Computed values

Ru3CuZn4 (space group Cmcm) by BEEF-vdW => near-Fermi-level density of states (DOS, window half-width ≈ 0.4 eV) 0.999 states/eV per atom
LaPdAl (space group Pnma) by PBEsol+SOC => near-Fermi-level density of states (DOS, window half-width ≈ 0.4 eV) 0.522 states/eV per atom
ScPtCo2 (space group P4/mmm), spins parallel by PBEsol => near-Fermi-level density of states (DOS, window half-width ≈ 0.4 eV) 1.185 states/eV per atom, spin polarisation in the vicinity of the Fermi level -65.53 %, largest on-site spin moment 1.347 μB
NbPd6Cu (space group Amm2), +3% biaxial strain in the (010) plane by HSE06 => near-Fermi-level density of states (DOS, window half-width ≈ 0.4 eV) 0.459 states/eV per atom, elastic strain energy 23.88 meV/atom, mean in-plane normal stress in the tension-positive convention 8.221 GPa
Sn2Si4C3Ge3 (space group Pmm2) by r²SCAN => near-Fermi-level density of states (DOS, window half-width ≈ 0.4 eV) 0.040 states/eV per atom
r-TiAl2, +0.75% biaxial strain in the (001) plane by r²SCAN => near-Fermi-level density of states (DOS, window half-width ≈ 0.4 eV) 0.419 states/eV per atom, elastic strain energy 1.283 meV/atom, mean in-plane normal stress in the tension-positive convention 1.821 GPa
CuGa2Te4 (space group C2) by r²SCAN+rVV10 => near-Fermi-level density of states (DOS, window half-width ≈ 0.4 eV) 0.500 states/eV per atom, configurational energy (I-42m ordering taken as zero) -0.861 meV/atom
Ti2RuNi2Si5 (space group I4mm), I4mm order with 56% unlike pairs by PBEsol => near-Fermi-level density of states (DOS, window half-width ≈ 0.4 eV) 0.491 states/eV per atom, configurational energy (P4/mmm ordering taken as zero) 10.62 meV/atom
Fe7Pt2Co5 (space group P4/mmm) by LDA => near-Fermi-level density of states (DOS, window half-width ≈ 0.4 eV) 1.013 states/eV per atom, spin polarisation in the vicinity of the Fermi level -48.20 %, largest on-site spin moment 2.682 μB
Sn3Si3P8 (space group Pm) by TASK => near-Fermi-level density of states (DOS, window half-width ≈ 0.4 eV) 0.091 states/eV per atom
InPtSi (space group Pnma) by LDA => near-Fermi-level density of states (DOS, window half-width ≈ 0.4 eV) 0.311 states/eV per atom
PdAg2Cu3Sn6 (space group P3m1), +2% uniaxial strain along [0001] by r²SCAN => near-Fermi-level density of states (DOS, window half-width ≈ 0.4 eV) 0.351 states/eV per atom, elastic strain energy 2.498 meV/atom, axial stress under uniaxial loading (tensile positive) 2.074 GPa
MnSn6 (space group Cmcm) by r²SCAN+rVV10 => near-Fermi-level density of states (DOS, window half-width ≈ 0.4 eV) 0.530 states/eV per atom, spin polarisation in the vicinity of the Fermi level -6.90 %, largest on-site spin moment 3.888 μB
V2MoO8 (space group C2/m), at 6 GPa by SOGGA => near-Fermi-level density of states (DOS, window half-width ≈ 0.4 eV) 0.155 states/eV per atom
V3Cr4 (space group R-3), at 7.5 GPa by BEEF-vdW => near-Fermi-level density of states (DOS, window half-width ≈ 0.4 eV) 0.885 states/eV per atom
MoVSeTe3 (space group P3m1) by r²SCAN+rVV10 => near-Fermi-level density of states (DOS, window half-width ≈ 0.4 eV) 0.321 states/eV per atom, spin polarisation in the vicinity of the Fermi level 33.27 %, largest on-site spin moment 1.294 μB